{"compound": "monoclinic CaHgOBr2", "space_group": "P21/m", "method": "r²SCAN+rVV10", "theoretical direct gap E_g^dir [eV]": 2.88}
{"compound": "SrNi2Ge", "space_group": "P63/mmc", "method": "GGA-PBEsol", "ρ(300 K) [μΩ cm]": 11.2}
{"compound": "rhombohedral HfTiIr2As2", "space_group": "R3m", "method": "r²SCAN+rVV10", "total magnetic moment per atom [Bohr magnetons per atom]": 0.00}
{"compound": "CuZnPS4", "space_group": "I-4", "method": "DD-RSH-CAM with spin-orbit coupling", "theoretical DD-RSH-CAM minimum direct gap minus fundamental gap [eV]": 0.19}